* trigonal Ba2Zn2O2SeTe in P3m1: DFT-r2SCAN static relative permittivity 12
* triclinic CdAl2SeTe3 in P1, -1.5% strain applied along the [010] axis: DFT-PBEsol static relative permittivity 11
* tetragonal RbKO in P42/mmc: DFT-PBEsol static relative permittivity 11
* hexagonal CdHOBr in P63mc, (0001) plane strained biaxially by +4.5%: r²SCAN+D3(BJ) static relative permittivity 10
* rhombohedral CdGeO3 in R-3, lattice parameters set to ZnGeO3 values: DFT-r2SCAN static relative permittivity 9
* tetragonal NaCdAsO4 in I-4, lattice parameters set to NaZnAsO4 values: DFT-PBEsol static relative permittivity 7
* orthorhombic RbO2Cl in Cmcm: DFT-r2SCAN static relative permittivity 5
* γ-TeO2 in P212121, -1.2% strain applied along the [100] axis: DFT-r2SCAN static relative permittivity 15 [expt.: unstrained TeO2 (P41212): static permittivity 23.4 (single crystal, 298 K)]
* orthorhombic NaInH4 in Cmcm: r²SCAN+D3(BJ) static relative permittivity 7
* Na2InAsIBr5 in P1: DFT-PBEsol (remark: doubtful) static relative permittivity 30
* hexagonal ScLuO3 in P-6m2: DFT-r2SCAN static relative permittivity 12
* tetragonal ordered Sr0.5Ca0.5O in I41/amd, +3% strain applied along the [110] axis: r²SCAN+D3(BJ)-ATM static relative permittivity 23
* rhombohedral MgLu2SnO6 in R-3, lattice parameters set to MgLa2SnO6 values: r²SCAN+D3(BJ) static relative permittivity 15
* rhombohedral Ga4AlBN6 in R3, -2% strain applied along the [0001] axis: DFT-r2SCAN static relative permittivity 10
* tetragonal ordered Hg0.5Mg0.5C2N2S2 in I-4: DFT-PBEsol static relative permittivity 5
* cubic CsLiSO4 in F-43m, lattice parameters set to CsLiSeO4 values: DFT-r2SCAN static relative permittivity 8
* hexagonal BaHOI in P63mc: r²SCAN+D3(BJ) static relative permittivity 7
* tetragonal Ba2ZnTe2F2 in P-4m2, [001], [100] shear strain component = +3.38%: DFT-PBEsol static relative permittivity 13
* Ca4ZnHg3As4 in P1: DFT-PBEsol (remark: doubtful) static relative permittivity 25
* triclinic ordered Si0.5Ge0.5O2 in P1, +1% equibiaxial strain in (100), other strain components zero: DFT-PBEsol static relative permittivity 5
* RbCsAg3AuSb2 in Cm: DFT-PBEsol (remark: doubtful) static relative permittivity 18
* rhombohedral RbBrCl2 in R-3m: DFT-PBEsol static relative permittivity 10
* tetragonal Ca3PbS4 in P4/mmm, P = 8 GPa: DFT-PBEsol (remark: doubtful) static relative permittivity 18
* tetragonal Hg2SiS4 in I-42m: DFT-PBEsol static relative permittivity 16